Calculated properties

r2SCAN run on intermetallic ZrNbPt4 (space group C2/m) finished: mean Bader charge on zirconium atoms = 1.91 e, mean Bader charge on niobium atoms = 1.69 e, mean Bader charge on platinum atoms = -0.90 e
r2SCAN run on iridium gallium boride (Ir4Ga8B) (space group I4_1/acd) finished: mean Bader charge on iridium atoms = -1.18 e, mean Bader charge on gallium atoms = 0.57 e, mean Bader charge on boron atoms = 0.17 e
r²SCAN+rVV10 run on Cu3SbTe4 (space group Pmn2_1) finished: mean Bader charge on copper atoms = 0.20 e, mean Bader charge on antimony atoms = 0.48 e, mean Bader charge on tellurium atoms = -0.27 e
r²SCAN+U run on NbW3P6O24 (space group P1) finished: mean Bader charge on niobium atoms = 3.02 e, mean Bader charge on tungsten atoms = 2.80 e, mean Bader charge on phosphorus atoms = 3.92 e, mean Bader charge on oxygen atoms = -1.45 e
r2SCAN run on AgSe3 (space group I4/mmm) finished: mean Bader charge on silver atoms = 0.41 e, mean Bader charge on selenium atoms = -0.14 e
r2SCAN run on intermetallic Ir2Ga5 (space group C2/c) finished: mean Bader charge on iridium atoms = -1.36 e, mean Bader charge on gallium atoms = 0.54 e
r2SCAN run on intermetallic Ti2IrAu2 (space group Cmmm) finished: mean Bader charge on titanium atoms = 1.44 e, mean Bader charge on iridium atoms = -1.63 e, mean Bader charge on gold atoms = -0.63 e
r2SCAN run on holmium palladium germanide (HoPd2Ge2) (space group I4/mmm) finished: mean Bader charge on holmium atoms = 1.70 e, mean Bader charge on palladium atoms = -0.62 e, mean Bader charge on germanium atoms = -0.24 e
r²SCAN+rVV10 run on NaRb2AsCl6 (space group I4/m) finished: mean Bader charge on rubidium atoms = 0.88 e, mean Bader charge on sodium atoms = 0.88 e, mean Bader charge on arsenic atoms = 1.39 e, mean Bader charge on chlorine atoms = -0.67 e
r2SCAN run on lanthanum cobalt nickel germanide (La2CoNi3Ge4) (space group P-4m2) finished: mean Bader charge on lanthanum atoms = 1.54 e, mean Bader charge on cobalt atoms = -0.15 e, mean Bader charge on nickel atoms = -0.45 e, mean Bader charge on germanium atoms = -0.40 e
r2SCAN run on SrPd2AsP (space group I4mm) finished: mean Bader charge on strontium atoms = 1.41 e, mean Bader charge on palladium atoms = -0.26 e, mean Bader charge on arsenic atoms = -0.42 e, mean Bader charge on phosphorus atoms = -0.47 e
r²SCAN+rVV10 run on bismuth chromium selenide (Bi2CrSe4) (space group C2/m) finished: mean Bader charge on bismuth atoms = 1.11 e, mean Bader charge on chromium atoms = 1.14 e, mean Bader charge on selenium atoms = -0.84 e